[HSE06@PBE] Cd3SeTe2 (space group P3m1): calculated Eg (direct) = 1.019 eV